{"compound": "LaAgOSe", "space_group": "P4/nmm", "system": "uniaxially strained by +1% along [001]", "method": "PBEsol", "energy relative to the unstrained cell [meV/atom]": 0.350, "uniaxial stress, positive in tension [GPa]": 0.589}